Simulation summary

Q: What does PBEsol on HSE06 geometries give for the C_Si–Ge_Si center in low quartz (SiO2) (charge -1, spin 1/2, about C1 symmetry, nucleus: O with 1 C at 1.32 Å and 1 Ge at 2.00 Å, 2.0 Å from the atom with the most spin) (remark: this charge is never the stable one)?
A: The Fermi contact hyperfine coupling a_iso of ¹⁷O is -124 MHz, the uniaxial hyperfine constant b of the oxygen-17 nucleus (A∥ = a + 2b) is -31.7 MHz, the oxygen-17 quadrupole coupling constant (QCC) is -8.48 MHz and the net unpaired spin inside the atomic Voronoi polyhedron is 0.190 electrons.